DFT results

HSE06+SOC run on Zr2TiNi2Pd2As4 (Pm), electrons finished: Seebeck coefficient at 300 K (doping 1e+18 per cm³) = 2 μV/K, Seebeck coefficient at 300 K (doping 1e+19 per cm³) = 1 μV/K, Seebeck coefficient at 300 K (doping 1e+20 per cm³) = -5 μV/K, Seebeck coefficient at 300 K (doping 1e+21 per cm³) = -39 μV/K